{"compound": "PdCoO2(01-15) contact to Ba4As2O(001)", "method": "r²SCAN+rVV10 with HSE06 band edges", "remark": "this method failed a lab check: a barrier's change between two metals on one substrate", "φBn [eV]": 1.07, "φBp [eV]": 0.07}
{"compound": "CaAg/AlGaN2(0001) Schottky junction", "method": "r²SCAN with HSE06 band edges", "remark": "this method failed its lab check", "φBn [eV]": 1.74, "φBp [eV]": 2.44}